DFT (r2SCAN) gives F solute at the Cu Σ5(210)[001] STGB (fcc) (substitutional at Cu site, 3.5 solute atoms/nm²) a minimum F-Cu distance of 2.00 Å, a Bader partial charge on the F solute of -0.77 e and an increase in normal expansion over the pure, solute-free grain boundary of -0.04 Å.